Calculated properties

GGA-PBEsol run on zinc-blende GaP (F-43m), interstitial B, charge +1 (remark: from a small supercell, whose images affect the defect strongly) finished: on-site spring constant k_min of boron in the most compliant direction = 4.6 eV/Å², middle eigenvalue of the on-site force-constant matrix of B = 16.8 eV/Å², on-site spring constant k_max of boron in the direction of greatest stiffness = 25.7 eV/Å²